Formula & Symmetry & Case & Functional & Remark & Result \\
\hline
F substituting for Se in an isolated 2H-WSe$_2$ monolayer biaxially stretched by 4% & - & - & HSE06 & such sites, shapes and spins missed their lab check & total magnetic moment (spin only) in charge state +1 0.0 μB; d(F–W) to the nearest neighbour at q = +1 2.27 Å; F Bader charge, charge state +1 -0.76 e; total magnetic moment (spin only) in charge state 0 1 μB; d(F–W) to the nearest neighbour at q = 0 2.16 Å; F Bader charge, charge state 0 -0.76 e \\
single-atom Al adsorbate on the Pt(111) facet & - & - & optB88-vdW//rev-vdW-DF2 & the same calculation in rev-vdW-DF2 missed its lab check & formation energy relative to Al(s) -1.70 eV \\
reaction NiCp(NO)* → Ni(NO)* + (Cp)* on Si-terminated NiSi2(111) precovered with 5.2 I per nm² & - & cell cross-section 1.15 nm^2 & r2SCAN+rVV10//rev-vdW-DF2 & the same calculation in rev-vdW-DF2 missed its lab check on clean surfaces' barriers; an adsorbed state may be short-lived & activation barrier relative to the adsorbed reactant 0.79 eV \\
Si & - & Ge$_{\mathrm{Si}}$-S$_{\mathrm{Si}}$ pair, total magnetization (μB): 0 for q = +2, 1 for q = +1 & DD-r2SCAN & such barriers missed their lab check, and real ones can be far lower & classical hole capture barrier at charge +1 from the configuration coordinate diagram 0.16 eV; ΔE$_b$ for h⁺ capture (Marcus), initial charge state +1 0.17 eV \\
interstitial H near the Al$_2$O$_3$/In$_{0.5}$Ga$_{0.5}$As(110) interface & - & 6.0 Å into the amorphous Al2O3 from interface 2, the lower (110) face of In0.5Ga0.5As against Al2O3, bonded to 1 O at charge +1, bonded to 2 Al at charge -1 & TASK & one site in one model; shallow levels aren't counted; includes a wider rearrangement of the stack; its depth differs with its charge & lowest-energy charge state with the Fermi level at the In$_{0.5}$Ga$_{0.5}$As valence band edge 1 e; q (E$_F$ at In$_{0.5}$Ga$_{0.5}$As CBM) -1 e \\
amorphous gallium-zinc oxide (2:1 Ga:Zn) & - & Ga atom (bonded to 4 O; 3.90 Å from the defect) at interstitial H (charge -1; as H on metal; nearest metals Ga at 1.5 Å, Ga at 3.3 Å, Zn at 3.3 Å, Ga at 3.3 Å and Ga at 3.4 Å) & r2SCAN & such values missed their lab check; a learned potential made the glass; usually not the lowest form at this charge; includes a lasting rearrangement of the glass & ⁷¹Ga NMR quadrupolar coupling parameter C_Q 19.3 MHz; quadrupole asymmetry parameter η 0.53 \\
SiC & P63mc & Sn on Si's site at the C core of the basal 90° Shockley partial, 4H polytype, Burgers vector 1/3⟨1-100⟩, line along ⟨11-20⟩, glide plane (0001), core structure: glide set, with the single-period reconstruction, one defect per 12.3 Å of line & HSE06 on r2SCAN geometries & the same calculation in r2SCAN missed its lab check in Si; the clean core has a lower form, which was corrected for & binding energy to the dislocation in charge state 0 (positive = attractive) 0.89 eV \\
amorphous gallium-zinc oxide (1:2 Ga:Zn) & - & O atom (bonded to 1 Ga and 2 Zn; 3.46 Å from the defect) at an O vacancy (charge 0; the missing O was bonded to 4 Zn; nearest metals Zn at 1.5 Å, Zn at 1.6 Å, Zn at 1.9 Å, Zn at 2.2 Å and Zn at 3.1 Å) & r2SCAN & not checked against measurements; a learned potential made the glass; with the core hole its sign may differ & O 1s binding energy shift without final-state effects, relative to the O average in the defect-free film 0.35 eV; O 1s binding energy shift without final-state effects, relative to the same atom in the absence of the defect 0.14 eV \\
S absorbed interstitially just under the (110) surface of Nb & - & S areal density 1.6 nm⁻², energetically preferred site in the top 2.15 Å of the solid & rev-vdW-DF2 & this method missed its lab check on pure metals; a host atom moved far off its site & energy of absorption of sulfur with respect to gaseous H$_2$S minus H$_2$ (negative when exothermic) -0.83 eV; energy relative to the S adatom 2.53 eV \\
RhSi & Pnma & C$_{\mathrm{i}}$, a further low-energy site, C surrounded by 1 Si and 3 Rh, offset 1.50 Å from the closest undisplaced Si position & r2SCAN & not checked against measurements & ΔE vs. r2SCAN ground-state site (C coordinated by 3 Si + 2 Rh, off-site host Si), excl. ZPE 0.14 eV \\
second intermediate in the aqueous cleavage of the Si-C bond of SiF3-CF3 (a cluster model of a low-k film, as made or after a plasma) by HF2⁻ & - & 3 further explicit waters, etchant at 1 mol/L, associative path; at this point: adduct & B3LYP-D4/C-PCM & - & d(Si–C) for the bond to the leaving group 2.001 Å \\
Ti_4 cluster on the clean distorted cubic TaN(100) surface & - & best structure from the search, no reaction with the substrate & r2SCAN+rVV10 & this method missed its lab check; the intact adatom is only metastable; rests on an intact structure that is metastable against reacting with the surface; the slab's magnetism may be an artefact; a soft, vacancy-free slab, unlike the real crystal & average adatom–adatom binding energy per atom of the cluster, isolated-adatom reference (positive = attractive) 0.87 eV; detachment energy of one atom to an isolated adatom 1.80 eV \\
planar-constrained hexagonal h-GaN with 4.17% of the cations replaced by Sr and 4.17% by Ge & - & fully relaxed, single Ga$_{44}$Sr$_2$Ge$_2$N$_{48}$ SQS & r2SCAN+rVV10 & not checked against measurements & total energy relative to the wurtzite structure 479.8 meV per formula unit \\
the reactant complex of the gas-phase protolysis RhF5I + HI → RhF4I2 + HF & - & doublet & PBE0-D3(BJ)//ωB97X-D3(BJ) & not checked against measurements; spin-contaminated; a ground state's spin is unsure & H$_{rel}$ (298 K, separated reactants as zero) -57.7 kJ mol⁻¹ \\
wurtzite AlN & P63mc & interstitial N, net spin 1 μB at charge -2 and 0 μB at charge -3 & r2SCAN & one charge is never the lowest (negative U); such barriers missed their lab check, and real ones can be far lower & classical activation energy for electron capture at charge -2, from the CC diagram 0.03 eV; ΔE$_b$ for e⁻ capture (Marcus), initial charge state -2 0.02 eV; ΔE$_b$ for h⁺ capture (Marcus), initial charge state -3 0.81 eV \\
single C adatom on bare CoSi2(111), ending in a Si-Co-Si trilayer & - & - & transition-state theory on r2SCAN+rVV10 & this method missed its lab check on barriers & rate constant k$_{hop}$(25 °C) per path, easiest direction 220 s⁻¹; rate constant k$_{hop}$(100 °C) per path, easiest direction 30000 s⁻¹; rate constant k$_{hop}$(250 °C) per path, easiest direction 8.2e+06 s⁻¹; rate constant k$_{hop}$(400 °C) per path, easiest direction 1.8e+08 s⁻¹ \\
amorphous indium-gallium oxide (3:1 In:Ga) & - & O atom (bonded to 3 In; 3.83 Å from the defect) at an O vacancy holding one H (charge +1; as H on metal; the missing O was bonded to 3 In and 1 Ga; nearest metals In at 2.0 Å, In at 2.1 Å, Ga at 2.1 Å, In at 2.7 Å and Ga at 3.7 Å) & r2SCAN & such values missed their lab check; a learned potential made the glass & ¹⁷O NMR quadrupolar coupling parameter C_Q 4.89 MHz; quadrupole asymmetry parameter η 0.39 \\
O$_3$W & P2$_1$/c & N$_{\mathrm{O}}$, Wyckoff 4e, CN = 2 (W), ⟨d⟩ = 1.97 Å, μ = μ(pure element) for each species & r2SCAN with HSE06 band edges + a polaron self-interaction correction & not checked against measurements & defect formation energy at mid-gap 2.87 eV; energetically most favorable charge state, Fermi level halfway between VBM and CBM 4 e \\
wet-etch scission of the Si-O linkage of the low-k or silane-monolayer model cluster Si(C(CH$_3$)$_3$)(OH)$_2$-OSiH$_3$ by HF in the presence of H$_3$O⁺ & - & reactants plus 3 explicit H2O, preformed etchant complex conc. 1 M, associative mechanism & r2SCAN-D4/SMD//B3LYP-D4 & this method missed its lab check; in ωB97M-V/SMD it lies below a neighboring minimum, so is no barrier from that side & ΔG(TS3, H transfer) vs. separated reactants at 25 °C 55.8 kJ mol⁻¹; G(TS4) − G(separated reactants) for Si-O cleavage at 25 °C 55.2 kJ mol⁻¹ \\
amorphous indium-gallium oxide (1:1 In:Ga) & - & In atom (bonded to 6 O at 2.05 to 2.43 Å) (the lower in coupling of 2 such), melt-quench model no. 7, without defects & LAK on r2SCAN geometries & such values missed their lab check, which had only other elements; a learned potential made the glass & ¹¹⁵In quadrupole coupling C_Q (eQV_zz/h) -375 MHz \\
(0001) face of beta-Si$_3$N$_4$ carrying 6.0 NH$_2$ sites and 6.0 NH sites per nm² & - & band of the antisymmetric Si-Cl stretch of Cl bonded to Si (mixed with the symmetric Si-N stretch of NH bonded to two Si; 2 modes per cell) at the reacting site after the step N-H* + SiCl4 → N-SiCl3* + HCl, supercell cross-section 1.5 nm² & PBEsol & such values missed their lab check in r2SCAN+rVV10; the product may have lower forms; less sure, as it couples to atoms that were held & harmonic vibrational frequency (intensity-weighted average) 557 cm⁻¹ \\
RhCp(CO)2 adsorbed on Rh(211) precovered with 1.7 (Cp) per nm² & - & 1.78 nm² cell & r2SCAN+rVV10//rev-vdW-DF2 & the same calculation in rev-vdW-DF2 missed its lab check on clean surfaces; the layer rearranges into a higher form than its reference, and a lower one may exist; an adsorbate's ring lies on the surface, and has nearly left its metal; the search may have missed a lower arrangement of the layer; the slab's lower magnetic state isn't used & energy of adsorption (negative = exothermic) -4.79 eV \\
AlAs & - & La$_{\mathrm{Al}}$-Va$_{\mathrm{Al}}$ pair, at the lowest point of the migration energy curve & HSE06 & not checked against measurements & relaxation volume of the defect with charge -3, electron chemical potential at the VBM 9.9 Å³; Ω$_{rel}$ for q = -3 with E$_F$ at the conduction-band minimum 20.2 Å³ \\
ZrSiO4 & I41/amd & P on Si's site next to a vacancy of O, charge 0, spin 1/2, about Cs symmetry, nucleus: Zr with 7 O at 2.15 to 2.29 Å, with the most spin & PBEsol on HSE06 geometries & hardly checked against measurements for such a metal; the orbital term is left out, and may be large; the isotropic part lacks core polarization & ⁹¹Zr anisotropic hyperfine coupling constant b (A∥ = a + 2b) -14.5 MHz \\
RuO$_4$ on hydroxyl-covered wurtzite ZnO(0001), bridging OH density 5.6 nm⁻² & - & adsorbed without dissociation, 0.92/nm² & r2SCAN+rVV10 & the gap nearly closes, so it's sensitive to the cell and method; the slab has an unscreened polarization field; a bond of the surface opens & substrate deformation energy E$_{def}$,sub 0.46 eV; energy cost of distorting the adsorbate from its free geometry to its adsorbed geometry 0.27 eV; interaction energy (E$_{int}$) of the distorted fragments, adsorbate and surface -1.92 eV; E$_c$^nl contribution to E$_{ads}$ -0.35 eV; ΔE$_{ZPE}$ on adsorption -0.02 eV; maximum harmonic frequency of the adsorbate 937 cm⁻¹ \\
bare Al(111) & - & F atom (bonded to Al of the surface; one of 2 alike) of reacted NF3 (split into N (on Al) and 3 × F (on Al)), coverage 0.91 per nm² & r2SCAN ΔSCF on r2SCAN+rVV10 geometries & its lab check passed, but had no case like this; other products may be lower & F 1s binding energy (referenced to the Fermi level, calibrated to one measured line) 684.33 eV \\
α-cristobalite SiO$_2$(101) with a single-silanol density of 4.9 nm⁻² & - & band of the wag of CH2 bonded to C and O (mixed with the umbrella of CH3 bonded to C; 3 modes per cell) at the reacting site after the step O-H* + Hf(OEt)4 → O-Hf(OEt)3* + EtOH, supercell cross-section 1.6 nm² & PBEsol & not checked against measurements; the product may have lower forms & infrared intensity I$_⊥$ (per cell, field perpendicular to the surface plane) 9.3 km/mol \\
AsGa & - & Ag$_{\mathrm{Ga}}$, charge -1, spin 1/2, about C1 symmetry, nucleus: As with 4 Ga at 2.46 to 2.47 Å, 3.96 Å from the atom with the most spin & HSE06 & sensitive to the k-mesh; the isotropic part lacks core polarization; in a test radical the isotropic part was over 25% off the all-electron value & ⁷⁵As isotropic hyperfine coupling constant a$_{iso}$ 25.0 MHz; axial component T of the As-75 hyperfine tensor (A∥ = a$_{iso}$ + 2T) 17.2 MHz \\
gaseous GaCl2(NiPr2) & - & name: dichloro(diisopropylamido)gallium & ωB97X-D3(BJ) & - & center-to-ligand Ga-Cl separation 2.131 Å; distance between Ga and N 1.796 Å; ∠Cl–Ga–Cl 115 °; Cl-Ga-N bond angle (min.) 120 °; largest ∠Cl–Ga–N 125 ° \\
reaction HCOOH* → HCO* + OH* on Ru(0001) precovered with 2.9 tmm per nm² & - & 1.02 nm² cell, tmm: trimethylenemethane & RPBE//rev-vdW-DF2 & an adsorbed state may be short-lived & transition-state energy relative to the separately adsorbed products 0.38 eV \\
perovskite SrZrO3 with 1 Zn for Zr and 1 O vacancy in 8 formula units & - & lowest arrangement found, stress-free, space group P1, pseudocubic axes a ≤ b ≤ c, single domain at 0 K and fixed strain & PBEsol & the same calculation in r2SCAN+rVV10 missed its lab check; the cell is polar, so this may be a frozen ferroelectric's response & average total (electronic + ionic) dielectric constant 31.6; static dielectric constant along a 34.8; static κ along the b axis 30.4; static permittivity parallel to the c axis 29.7 \\
gaseous Ga(MeCp)Me & - & name: methyl(methylcyclopentadienyl)gallium & G0W0@ωB97X-D3(BJ)//ωB97X-D3(BJ) & not checked against measurements & IE of occupied level 13, numbered from the top with degenerate levels merged 15.0 eV; IE of occupied level 14, numbered from the top with degenerate levels merged 16.5 eV; IE of occupied level 15, numbered from the top with degenerate levels merged 17.6 eV; IE of occupied level 16, numbered from the top with degenerate levels merged 17.8 eV; IE of occupied level 17, numbered from the top with degenerate levels merged 21.4 eV; IE of occupied level 18, numbered from the top with degenerate levels merged 22.0 eV \\